First-principles data

| formula | system | functional | remark | result |
|---|---|---|---|---|
| the reaction Ni(CH2CHCH2)2* → Ni(CH2CHCH2)* + CH2CHCH2* on Ni/Si-terminated NiSi(111) precovered with 5.2 I per nm² | 1.16 nm² cell | r2SCAN+rVV10//rev-vdW-DF2 | the same calculation in rev-vdW-DF2 missed its lab check on clean surfaces' barriers; the layer rearranges into a higher form than its reference, and a lower one may exist; the saddle has no imaginary mode on a rigid slab; the surface itself rearranges | forward activation barrier from the adsorbed reactant 0.27 eV |
| the reaction O2* → 2 O* on Ir(211) precovered with 9.1 O per nm² | 1.09 nm² cell | r2SCAN+rVV10//rev-vdW-DF2 | the same calculation in rev-vdW-DF2 missed its lab check on clean surfaces' barriers; the layer has a lower arrangement that the search missed; the layer rearranges into a higher form than its reference, and a lower one may exist; the search may have missed a lower arrangement of the layer; any barrier to entering the layer is left out | apparent activation barrier, referenced to the gas-phase reactant -0.88 eV |